Simulation summary

ωB97X-D3(BJ) gives gaseous HfCl(NMe2)⁻ (doublet, anion of: chloro(dimethylamido)hafnium) a Hf–Cl separation of 2.444 angstrom, a Hf–N separation of 2.074 angstrom and a θ(Cl–Hf–N) of 153 °. ωB97X-D3(BJ) gives the gas-phase ligand exchange HfF4 + TiCl4 → HfClF3 + TiCl3F a new Hf–Cl bond length in the first product of 2.34 angstrom, a Mayer bond order of the new Hf-Cl bond in the first product of 1.08, a q_Hirshfeld(Hf) in product 1 of 0.96 e, an interatomic distance R(Ti-F) of the newly created bond in the second product of 1.73 angstrom, a Mayer bond order of the new Ti-F bond in the second product of 1.03 and a Hirshfeld charge at the Ti center of the second product of 0.52 e. ωB97X-D3(BJ) gives gaseous HfCl2(OH)⁺ (singlet, cation of: dichloro(hydroxo)hafnium) a central atom–ligand distance d(Hf–Cl) of 2.270 angstrom, a Hf–O separation of 1.849 angstrom, a Cl–Hf–Cl valence angle of 112 ° and a θ(Cl–Hf–O) of 112 °. ωB97X-D3(BJ) gives gaseous HfCl2(NEtMe)⁻ (singlet, anion of: dichloro(ethylmethylamido)hafnium) a central atom–ligand distance d(Hf–Cl) of 2.413 angstrom, a Hf–N separation of 2.036 angstrom, a Cl–Hf–Cl valence angle of 143 °, a smallest Cl–Hf–N bond angle of 107 ° and a widest Cl–Hf–N angle of 110 °. ωB97X-D3(BJ) gives the transition state of the gas-phase ligand metathesis of HfCl4 with Al(C2H5)3 yielding Hf(C2H5)Cl3 and Al(C2H5)2Cl (spin multiplicity 1, reaction step 2/2) a scissile Hf–Cl bond distance of 2.76 angstrom, a Hf-Cl Mayer bond order (bond broken by the reaction) of 0.35, a scissile Al–C bond distance of 3.35 angstrom, an Al-C Mayer bond order (bond broken by the reaction) of 0.04, a hafnium–carbon distance for the bond that the reaction forms of 2.20 angstrom and a Mayer bond index of the Hf-C bond that the reaction creates of 1.02. ωB97X-D3(BJ) predicts that gaseous HfCl3Br⁻ (doublet, anion of: bromotrichlorohafnium) has a central atom–ligand distance d(Hf–Cl) of 2.412 angstrom, a Hf–Br separation of 2.570 angstrom, a smallest Br–Hf–Cl bond angle of 96 °, a widest Br–Hf–Cl angle of 140 °, a smallest angle subtended at hafnium by two bonded chlorine atoms of 97 ° and a largest ∠Cl–Hf–Cl of 140 °. ωB97X-D3(BJ) gives the product complex (PC) for the ligand exchange HfCl4(g) + Si2H6(g) → HfHCl3(g) + SiH3SiH2Cl(g) (singlet state) a scissile Hf–Cl bond distance of 2.75 angstrom, a Hf-Cl Mayer bond order (bond broken by the reaction) of 0.33, a scissile Si–H bond distance of 2.42 angstrom, a Si-H Mayer bond order (bond broken by the reaction) of 0.07, a hafnium–hydrogen distance for the bond that the reaction forms of 1.87 angstrom and a Mayer bond index of the Hf-H bond that the reaction creates of 0.77. ωB97X-D3(BJ) gives the transition state of the gas-phase ligand exchange HfCl4 + SiH(CH3)3 → HfHCl3 + SiCl(CH3)3 (singlet path) a distance between the Hf and Cl atoms of the bond being broken of 2.52 angstrom, a Hf-Cl Mayer bond order (breaking bond) of 0.61, a distance between the Si and H atoms of the bond being broken of 1.78 angstrom, a Si-H Mayer bond order (breaking bond) of 0.35, a Hf-H distance (forming bond) of 1.88 angstrom and a Mayer bond order (MBO) of the Hf–H bond being formed of 0.56. ωB97X-D3(BJ) predicts that the gas-phase reaction HfCp2Cl2 + SiH3OH → Hf(OSiH3)Cp2Cl + HCl (second reactant: a molecular model of a lone silanol, in its smallest model; surface modeled: silica) has a Hf–Cl bond distance (reacting bond, first reactant) of 2.41 angstrom, a Mayer bond index for the Hf-Cl bond that reacts in the first reactant of 1.03, a Hirshfeld partial charge on the Hf atom of the first reactant of 0.51 e, a H–O interatomic distance for the bond undergoing reaction in the second reactant of 0.96 angstrom and a Mayer bond index for the H-O bond that reacts in the second reactant of 0.94. ωB97X-D3(BJ) predicts that gaseous HfCl(NMe2)3 (name: chlorotris(dimethylamido)hafnium) has a Hf–Cl separation of 2.407 angstrom, a central atom–ligand distance d(Hf–N) of 2.020 angstrom, a θ(Cl–Hf–N) of 111 ° and a N–Hf–N valence angle of 108 °. ωB97X-D3(BJ) predicts that the [HfCl4···cyclo-(CH2SiH2CH2SiH2)]‡ transition state on the gas-phase pathway to Hf(CH2SiH2CH2SiH2Cl)Cl3 (singlet path; second reactant: a molecular model of a carbosilane ring of two Si; surface modeled: a low-k organosilicate) (remark: another of the model's groups binds in the highest saddle, which may lie too low) has a distance between the Hf and Cl atoms of the bond being broken of 2.58 angstrom, a Hf-Cl Mayer bond order (breaking bond) of 0.52, a distance between the Si and C atoms of the bond being broken of 2.19 angstrom, a Si-C Mayer bond order (breaking bond) of 0.59, a Hf-C distance (forming bond) of 2.37 angstrom and a Mayer bond order (MBO) of the Hf–C bond being formed of 0.54. ωB97X-D3(BJ) predicts that gaseous HfCl3(OSiH3)⁺ (doublet, cation of: trichloro(siloxo)hafnium) has a central atom–ligand distance d(Hf–Cl) of 2.294 angstrom, a Hf–O separation of 2.030 angstrom, a smallest angle subtended at hafnium by two bonded chlorine atoms of 112 °, a largest ∠Cl–Hf–Cl of 113 ° and a θ(Cl–Hf–O) of 106 °. ωB97X-D3(BJ) gives HfCl4 + SiF2 → Hf(SiClF2)Cl3 (insertion, gas phase) (remark: the bond is only partly broken in the product) a r(Hf···Cl) in the product (cleaved bond) of 2.69 angstrom, a BO_Mayer(Hf–Cl) of the broken bond in the product of 0.42, a newly formed Hf–Si bond distance in the product of 2.65 angstrom, a Mayer bond order of the new Hf-Si bond in the product of 0.84, a newly formed Si–Cl bond distance in the product of 2.19 angstrom and a Mayer bond order of the new Si-Cl bond in the product of 0.86. ωB97X-D3(BJ) gives the reactant complex of the gas-phase reaction HfCp2Cl2 + cyclo[OSiH2OSiH2OSiH2] → Hf(OSiH2OSiH2OSiH2Cl)Cp2Cl (singlet; second reactant: a molecular model of a siloxane ring of three Si; surface modeled: silica) a scissile Hf–Cl bond distance of 2.42 angstrom, a Hf-Cl Mayer bond order (bond broken by the reaction) of 0.94, a scissile Si–O bond distance of 1.65 angstrom, a Si-O Mayer bond order (bond broken by the reaction) of 1.08, a hafnium–oxygen distance for the bond that the reaction forms of 4.83 angstrom and a Mayer bond index of the Hf-O bond that the reaction creates of 0.00. ωB97X-D3(BJ) gives the transition state of the gas-phase reaction HfCpCl3 + Si(NH2)4 → Hf(NH2)CpCl2 + SiCl(NH2)3 (singlet path; second reactant: a molecular model of an amino group; surface modeled: silicon nitride) (remark: another of the model's groups binds in the highest saddle, which may lie too low) a distance between the Hf and Cl atoms of the bond being broken of 3.72 angstrom, a Hf-Cl Mayer bond order (breaking bond) of 0.18, a distance between the Si and N atoms of the bond being broken of 1.78 angstrom, a Si-N Mayer bond order (breaking bond) of 0.96, a Hf-N distance (forming bond) of 2.31 angstrom and a Mayer bond order (MBO) of the Hf–N bond being formed of 0.56. ωB97X-D3(BJ) gives gaseous HfCl2I (name: dichloroiodohafnium) a central atom–ligand distance d(Hf–Cl) of 2.324 angstrom, a Hf–I separation of 2.657 angstrom, a Cl–Hf–Cl valence angle of 119 ° and a θ(Cl–Hf–I) of 120 °. ωB97X-D3(BJ) predicts that the reactant complex of the gas-phase reaction HfCp2Cl2 + SiH(NH2)3 → HfHCp2Cl + SiCl(NH2)3 (singlet; second reactant: a molecular model of a hydride on nitride; surface modeled: silicon nitride) has a scissile Hf–Cl bond distance of 2.57 angstrom, a Hf-Cl Mayer bond order (bond broken by the reaction) of 0.88, a scissile Si–H bond distance of 1.48 angstrom, a Si-H Mayer bond order (bond broken by the reaction) of 0.95, a hafnium–hydrogen distance for the bond that the reaction forms of 3.60 angstrom and a Mayer bond index of the Hf-H bond that the reaction creates of 0.03. ωB97X-D3(BJ) gives the transition state of the gas-phase reaction HfCp2Cl2 + B(OH)(OSiH3)2 → Hf(OB(OSiH3)2)Cp2Cl + HCl (singlet path; second reactant: a molecular model of boron's hydroxyl; surface modeled: silica) a distance between the Hf and Cl atoms of the bond being broken of 3.33 angstrom, a Hf-Cl Mayer bond order (breaking bond) of 0.38, a distance between the H and O atoms of the bond being broken of 1.15 angstrom, a H-O Mayer bond order (breaking bond) of 0.46, a Hf-O distance (forming bond) of 2.15 angstrom and a Mayer bond order (MBO) of the Hf–O bond being formed of 0.52. ωB97X-D3(BJ) predicts that the gas-phase reaction HfCl4 + Si(OCH3)(OSiH3)3 → Hf(CH3O)Cl3 + SiCl(OSiH3)3 (second reactant: a molecular model of a methoxy group; surface modeled: silica) has a Hf–Cl bond distance (reacting bond, first reactant) of 2.31 angstrom, a Mayer bond index for the Hf-Cl bond that reacts in the first reactant of 1.17, a Hirshfeld partial charge on the Hf atom of the first reactant of 0.66 e, a Si–O interatomic distance for the bond undergoing reaction in the second reactant of 1.62 angstrom, a Mayer bond index for the Si-O bond that reacts in the second reactant of 1.24 and a Hirshfeld charge of the reacting Si atom in the second reactant of 0.6 e. ωB97X-D3(BJ) gives gaseous HfCl2(OH)2 (name: dichlorodihydroxohafnium) a central atom–ligand distance d(Hf–Cl) of 2.355 angstrom, a central atom–ligand distance d(Hf–O) of 1.902 angstrom, a Cl–Hf–Cl valence angle of 110 °, a θ(Cl–Hf–O) of 109 ° and an O–Hf–O valence angle of 111 °. ωB97X-D3(BJ) gives the transition state of the gas-phase reaction HfCpCl3 + Si(OOH)(OSiH3)3 → Hf(OOSi(OSiH3)3)CpCl2 + HCl (singlet path; second reactant: a molecular model of a hydroperoxide; surface modeled: silica) (remark: another of the model's groups binds in the highest saddle, which may lie too low) a distance between the Hf and Cl atoms of the bond being broken of 2.88 angstrom, a Hf-Cl Mayer bond order (breaking bond) of 0.38, a distance between the H and O atoms of the bond being broken of 1.39 angstrom, a H-O Mayer bond order (breaking bond) of 0.25, a Hf-O distance (forming bond) of 2.16 angstrom and a Mayer bond order (MBO) of the Hf–O bond being formed of 0.55. ωB97X-D3(BJ) gives the transition state of the gas-phase reaction HfCpCl3 + SiH3NHSiH3 → Hf(N(SiH3)2)CpCl2 + HCl (singlet path; second reactant: a molecular model of an imide bridge; surface modeled: silicon nitride) a distance between the Hf and Cl atoms of the bond being broken of 3.15 angstrom, a Hf-Cl Mayer bond order (breaking bond) of 0.30, a distance between the H and N atoms of the bond being broken of 1.60 angstrom, a H-N Mayer bond order (breaking bond) of 0.14, a Hf-N distance (forming bond) of 2.13 angstrom and a Mayer bond order (MBO) of the Hf–N bond being formed of 0.75. ωB97X-D3(BJ) predicts that the gas-phase ligand exchange HfCl4 + AlH3 → HfHCl3 + AlH2Cl has a Hf–Cl bond distance (reacting bond, first reactant) of 2.31 angstrom, a Mayer bond index for the Hf-Cl bond that reacts in the first reactant of 1.17, a Hirshfeld partial charge on the Hf atom of the first reactant of 0.66 e, an Al–H interatomic distance for the bond undergoing reaction in the second reactant of 1.59 angstrom, a Mayer bond index for the Al-H bond that reacts in the second reactant of 0.95 and a Hirshfeld partial charge on the Al atom of the second reactant of 0.49 e. ωB97X-D3(BJ) predicts that the reactant complex of the gas-phase reaction HfCpCl3 + Si(OCH3)(OSiH3)3 → Hf(CH3O)CpCl2 + SiCl(OSiH3)3 (singlet; second reactant: a molecular model of a methoxy group; surface modeled: silica) has a scissile Hf–Cl bond distance of 2.47 angstrom, a Hf-Cl Mayer bond order (bond broken by the reaction) of 0.91, a scissile Si–O bond distance of 1.67 angstrom, a Si-O Mayer bond order (bond broken by the reaction) of 1.00, a hafnium–oxygen distance for the bond that the reaction forms of 2.34 angstrom and a Mayer bond index of the Hf-O bond that the reaction creates of 0.27.